## I4/mmm NbGa3(112) on Fm-3m NdN(100)
r2SCAN+rVV10 with HSE06 band edges results
remark: this method failed a lab check: a barrier's change between two metals on one substrate; 4f levels left out
n-SBH: -0.47 eV
p-SBH: 0.96 eV

## monolayer HfSe$_{3}$ stacked on monolayer HfSe$_{2}$
r2SCAN+rVV10 with HSE06 band edges results
remark: this method failed a lab check: barrier for holes
valence band lineup (HfSe$_{2}$ measured from HfSe$_{3}$): -0.194 eV

## AgMg(110) on ZrO2(101) (tetragonal zirconia structure)
r2SCAN+rVV10 results
interlayer distance at the interface: 1.97 Å

## Si→Sn substitution at the NiSi(001)/Si(001) junction interface, 1.12 × 10¹⁴ atoms per square centimeter
r²SCAN results
remark: an idealized interface; this method failed its lab check
n-SBH shift relative to the undoped interface: -0.03 eV